Computed values

1. vacuum-separated HfO2 (111) slab containing 4 cation planes and constructed from the non-centrosymmetric orthorhombic structure (space group Pca2_1), polar axis: c, cell area: 45 Å², adsorbed H2O: 4 per face, H⁺ moved from positive to negative face: 1: r2SCAN on r2SCAN+rVV10 geometries (remark: not checked against measurements) surface energy (mean of both faces, relative to the crystal and free H2O at 0 K) -0.3 J/m², energy relative to the bulk monoclinic (P21/c) phase and free H2O at 0 K -53.7 meV per cation, energy of the crystal that it was cut from relative to the bulk monoclinic (P21/c) phase 61.7 meV per cation, energy change from the bare film (per cell, taking up H2O, negative if favorable) -10.062 eV
2. isolated slab with 6 metal-atom layers built from bulk P21/c ZrO2 in the (010) orientation, 1 O replaced by NH on each surface per 27 Å² cell: r2SCAN+rVV10 (remark: not checked against measurements) surface energy (mean of both faces, relative to the crystal and free NH3 and H2O at 0 K) 2.3 J/m², energy relative to the bulk monoclinic (P21/c) phase and free NH3 and H2O at 0 K 642.0 meV per cation, energy change from the bare film (per O replaced by NH, taking up NH3 and giving off H2O, negative if favorable) 1.173 eV
3. freestanding (111)-oriented nonpolar Pbcn Hf0.5Zr0.5O2 thin film with a thickness of 3 cation layers, pristine surface, alternating planes of hafnium and zirconium, indexed using lattice parameters 4.9, 5.7 and 5.2 Å: PBEsol on r2SCAN+rVV10 geometries (remark: not checked against measurements; it may have no barrier to the lower form; only metastable) surface energy (mean of both faces) 1.3 J/m², energy relative to the bulk monoclinic (P21/c) phase 792.9 meV per cation, magnitude of the difference between its faces' vacuum levels 0.08 eV